First-principles data

* calcium orthogermanate (Ca2GeO4) (Fddd): DFT (PBEsol) static dielectric constant 9.4
* GaCr2Se4 (Fd-3m), neutral selenium-on-gallium antisite (SeGa), relative to the pure elements, supercell of 28 atoms: hybrid DFT (HSE06) (remark: doubtful: it includes the strain energy of another functional's geometry) defect formation enthalpy ΔH_f 2.15 eV
* MnCs2F2Cl4(100) surface (I4/mmm), t_film = 10.3 Å: DFT (PBEsol) ionization energy 6.48 eV
* CrSeI (P21/m), sheet, 2 layers thick: HSE12s ionization energy 5.95 eV
* AuRu2Y5 (Fmmm), neutral vacant ruthenium site (VRu) (site 1 of 2), relative to the pure elements, supercell of 32 atoms: r2SCAN+SOC (remark: doubtful: it includes the strain energy of another functional's geometry) defect formation enthalpy ΔH_f 1.16 eV
* silver indium sulfide (AgInS2) (R3m), neutral silver self-interstitial (Ag_i), relative to the pure elements, supercell of 28 atoms: DFT (PBEsol) defect formation enthalpy ΔH_f 0.41 eV
* NiCoSi(110) surface (Pnma), t_film = 4.4 Å: hybrid DFT (HSE06) calculated electronic band gap 0.00 eV
* Ni3Ir2Ru5 (P3m1), molybdenum-on-ruthenium substitution (MoRu) (site 5 of 5), doped with 6.67% molybdenum: DFT (PBEsol) density of states N(E) averaged over approximately E_F ± 0.4 eV 1.134 states/eV per atom, degree of spin polarisation around E_F -20.79 %, M_tot per cell 4.466 μB, max. atomic spin moment m_s 0.632 μB
* Ag2GeS2Te(100) surface (Imm2), t_film = 6.2 Å: SG4 (remark: doubtful: it includes the strain energy of another functional's geometry) specific surface energy 0.28 J/m²
* Mn5O8 (R-3m), chlorine-on-oxygen substitution (ClO) (3-fold site), 1 out of 16: DFT (r2SCAN) (remark: doubtful: the cells may differ in a second way, such as a distortion that only some of them made, so their differences needn't come from the stated change) energy of substitution 1.01 eV
* Rb2MgFeH6 (P-3m1): hybrid DFT (HSE06) unit cell dimension a 6.015 Å, unit cell dimension c 4.783 Å, mass density 2.849 g/cm³, average nearest-neighbour interatomic distance 1.929 Å, min. internuclear distance 1.651 Å
* Ga3Sc4Ge (Pmm2), neutral vacant scandium site (VSc) (next to 5 Ga and 2 Ge), relative to the pure elements, supercell of 32 atoms: DFT (LDA) (remark: doubtful: it includes the strain energy of another functional's geometry) defect formation enthalpy ΔH_f 3.33 eV
* Cu3Ag2Co (P-3m1): PET-OMat-S (machine-learned potential) polycrystalline shear modulus in the Voigt-Reuss-Hill approximation 37.81 GPa, Young's modulus (Voigt–Reuss–Hill average) 103.0 GPa, elastic stiffness c11 196.1 GPa, elastic stiffness c12 104.7 GPa, elastic stiffness c13 83.07 GPa, elastic stiffness c33 192.2 GPa
* BaPt2Ga2 (P4/nmm): r2SCAN+D3(BJ)+SOC enthalpy of formation -0.83 eV per atom
* zinc molybdate (ZnMoO4) (C2/c): DFT (r2SCAN) calculated minimum direct band gap 3.200 eV [measured: ZnMoO4 (wolframite, P2/c): band gap 3.22 eV]
* Ga5N3As2 (C2): vdW-DF-cx (remark: doubtful: it includes the strain energy of another functional's geometry) enthalpy of formation -0.37 eV per atom
* Ru7Zr4Ge6 (Im-3m), neutral ruthenium-on-germanium antisite (RuGe), supercell of 34 atoms: DFT (r2SCAN) density of states N(E) averaged over approximately E_F ± 0.4 eV 0.515 states/eV per atom
* Ba4MgIn (P4/mmm): BLYP density of states N(E) averaged over approximately E_F ± 0.4 eV 0.912 states/eV per atom
* Rh2Co3SrP2 (Cm): DFT (r2SCAN) enthalpy of formation -0.47 eV per atom
* GaZr2Se3S (C2/m): DFT (r2SCAN) density of states N(E) averaged over approximately E_F ± 0.4 eV 0.327 states/eV per atom
* AgPt2Mo(110) surface (P4/mmm), t_film = 7.9 Å: DFT (r2SCAN) average nearest-neighbour interatomic distance 2.688 Å, slab thickness d between the centres of the outermost atoms 6.232 Å, min. internuclear distance 2.626 Å
* GaBiO3 (P21/c): DFT (PBEsol) K_0 58 GPa
* Sn2Si5C (Pm): hybrid DFT (HSE06) density of states N(E) averaged over approximately E_F ± 0.4 eV 0.160 states/eV per atom
* Au2RhSc(100) surface (I4/mmm), t_film = 5.8 Å: HSE12 (remark: doubtful: it includes the strain energy of another functional's geometry) specific surface energy 1.83 J/m²
* CuLi4NBr2 (Immm): DFT (r2SCAN) calculated minimum direct band gap 1.499 eV
* W2Ta3 (I4/mmm), neutral interstitial hydrogen (H_i), supercell of 25 atoms: LAK density of states N(E) averaged over approximately E_F ± 0.4 eV 0.796 states/eV per atom
* TaRu3 (C2/m), neutral Ta vacancy, 32-atom cell: DFT (PBEsol) density of states N(E) averaged over approximately E_F ± 0.4 eV 1.128 states/eV per atom
* GaMg2(0001) surface (P63/mmc), t_film = 14.4 Å: DFT (r2SCAN) density of states N(E) averaged over approximately E_F ± 0.2 eV 0.370 states/eV per atom
* GaIr3Sc2(10-10) surface (P-3m1), t_film = 7.6 Å: r2SCAN+SOC work function φ 4.04 eV
* PtCu4Ca2Ge3 (P-4m2), neutral vacant germanium site (VGe) (4-fold site), supercell of 30 atoms: hybrid DFT (HSE06) density of states N(E) averaged over approximately E_F ± 0.4 eV 0.319 states/eV per atom
* Ta4C2SbAs (P-6m2), Si substituting for As, 1 in 4: DFT (r2SCAN) density of states N(E) averaged over approximately E_F ± 0.4 eV 0.348 states/eV per atom
* CrNaSe2(11-20) surface (R3m), t_film = 7.4 Å: DFT (r2SCAN) specific surface energy 0.73 J/m²